DFT results

With r2SCAN meta-GGA, we obtain for Cd1 Mo1 S2 (No. 187) a density ρ of 5.55 g/cm³, a cohesive energy of the solid of 3.81 eV per atom and a density of states at the Fermi level of 0.326 per eV per atom.
With r2SCAN meta-GGA, we obtain for Co1 Ni1 (No. 51) a mean atomic volume of 10.6 A^3/atom.